Simulation summary

[r2SCAN] Ti3Mo3Al2C4 (space group P3m1), under 10 GPa: electronic DOS in a window of about ±0.4 eV centered on the Fermi energy = 0.382 states/eV per atom
[PBEsol] tetragonal SRO327: electronic DOS in a window of about ±0.4 eV centered on the Fermi energy = 0.472 states/eV per atom, spin polarization near E_F = -14.61 %
[PBEsol] WSnSe4 (space group Pmn21), at 4 GPa: electronic DOS in a window of about ±0.4 eV centered on the Fermi energy = 0.429 states/eV per atom
[PBEsol] NbW3 (space group R-3m): electronic DOS in a window of about ±0.4 eV centered on the Fermi energy = 1.064 states/eV per atom
[vdW-DF-cx] Cr2AgTe4 (space group Fd-3m), under biaxial strain of +1% in the (001) plane, other dimensions fixed: electronic DOS in a window of about ±0.4 eV centered on the Fermi energy = 0.330 states/eV per atom, spin polarization near E_F = 36.70 %, largest local spin magnetic moment μ_spin = 2.942 Bohr magnetons
[PBE] Mn3Ni6InGa2 (space group P-3m1): electronic DOS in a window of about ±0.4 eV centered on the Fermi energy = 0.686 states/eV per atom, spin polarization near E_F = -28.22 %, largest local spin magnetic moment μ_spin = 3.360 Bohr magnetons
[optB88-vdW] PtSeTe (space group P-3m1), P-3m1-ordered, unlike-pair fraction 25%: electronic DOS in a window of about ±0.4 eV centered on the Fermi energy = 0.342 states/eV per atom
[PBE] WCrO6 (space group P4/nmm): electronic DOS in a window of about ±0.4 eV centered on the Fermi energy = 0.126 states/eV per atom
[PBEsol] Cu6AsPO8 (space group P23) (remark: doubtful): electronic DOS in a window of about ±0.4 eV centered on the Fermi energy = 0.222 states/eV per atom
[PBEsol] Co2Ge (space group Pnma), -1% biaxial strain in the (010) plane: electronic DOS in a window of about ±0.4 eV centered on the Fermi energy = 1.048 states/eV per atom, spin polarization near E_F = -16.45 %, largest local spin magnetic moment μ_spin = 0.529 Bohr magnetons, strain energy per atom = 2.490 meV/atom, mean in-plane stress (negative in compression) = -3.492 GPa
[RPBE] Ti3NbSe8 (space group Pm-3m), under 4.5 GPa (remark: doubtful): electronic DOS in a window of about ±0.4 eV centered on the Fermi energy = 0.990 states/eV per atom, spin polarization near E_F = 36.60 %
[PBEsol] PbGe3 (space group P3m1): electronic DOS in a window of about ±0.4 eV centered on the Fermi energy = 0.208 states/eV per atom